- Hf2IrRhAs2 (space group P-4m2): r²SCAN ρ_calc 11.95 g/cm^3, mean nearest-neighbor separation 2.620 Å, mean Rh–neighbor distance (8 nearest neighbors) 2.619 Å, mean Ir–neighbor distance (8 nearest neighbors) 2.631 Å
- Au4Cs6KP4Rb (space group Cm): HSE06 ρ_calc 5.509 g/cm^3, mean nearest-neighbor separation 2.997 Å, lattice parameter a 13.02 Å, unit-cell edge length b 13.40 Å, lattice parameter c 7.641 Å, β (conventional cell) 124.0 deg
- HfO4Ti3Zr4 (space group P3m1): r²SCAN ρ_calc 7.148 g/cm^3, mean nearest-neighbor separation 2.228 Å, lattice parameter a 6.294 Å, lattice parameter c 5.085 Å, mean Hf–neighbor distance (3 nearest neighbors) 2.248 Å, mean Ti–neighbor distance (3 nearest neighbors) 2.186 Å
- Ge3Mg2PbSe8Sn2 (space group C2/m): r²SCAN ρ_calc 5.785 g/cm^3, mean nearest-neighbor separation 2.834 Å, lattice parameter a 14.10 Å, unit-cell edge length b 8.152 Å, lattice parameter c 8.189 Å, β (conventional cell) 125.0 deg
- Ga3InS2Te2 (space group Pm): r2SCAN+D3(BJ) ρ_calc 4.928 g/cm^3, mean nearest-neighbor separation 2.497 Å, lattice parameter a 6.781 Å, unit-cell edge length b 3.905 Å, lattice parameter c 8.482 Å, β (conventional cell) 105.2 deg
- Ir4P3SbScTa2Y (space group Pm): HSE06 ρ_calc 11.11 g/cm^3, mean nearest-neighbor separation 2.511 Å, lattice parameter a 6.022 Å, unit-cell edge length b 4.278 Å, lattice parameter c 8.581 Å, β (conventional cell) 90.10 deg
- Cs2KRbTe2Se4 (space group Cm): HSE06 ρ_calc 4.203 g/cm^3, mean nearest-neighbor separation 2.973 Å, lattice parameter a 11.23 Å, unit-cell edge length b 8.192 Å, lattice parameter c 8.254 Å, β (conventional cell) 90.17 deg
- Al2GaS3 (space group C2/m): r2SCAN+D3(BJ) ρ_calc 2.785 g/cm^3, mean nearest-neighbor separation 2.305 Å, lattice parameter a 16.03 Å, unit-cell edge length b 3.574 Å, lattice parameter c 9.437 Å, β (conventional cell) 104.1 deg
- C8CrTa4WZr2 (space group P-1): r²SCAN ρ_calc 11.40 g/cm^3, mean nearest-neighbor separation 2.192 Å, lattice parameter a 5.495 Å, unit-cell edge length b 6.336 Å, lattice parameter c 6.336 Å, mean Cr–neighbor distance (6 nearest neighbors) 2.224 Å
- As4Br4SSe3 (space group Cm): HSE06+D3 ρ_calc 4.446 g/cm^3, mean nearest-neighbor separation 2.474 Å, lattice parameter a 12.79 Å, unit-cell edge length b 7.617 Å, lattice parameter c 9.295 Å, β (conventional cell) 132.9 deg
- Se8Ti3Zr (space group P-3m1): r2SCAN+D3(BJ) ρ_calc 5.279 g/cm^3, mean nearest-neighbor separation 2.570 Å, lattice parameter a 7.210 Å, lattice parameter c 6.055 Å, mean Ti–neighbor distance (6 nearest neighbors) 2.562 Å, mean Zr–neighbor distance (6 nearest neighbors) 2.653 Å
- Y2FeRu3As2P2 (space group C2): r²SCAN ρ_calc 7.734 g/cm^3, mean nearest-neighbor separation 2.446 Å, lattice parameter a 5.714 Å, unit-cell edge length b 9.854 Å, lattice parameter c 5.710 Å, β (conventional cell) 90.03 deg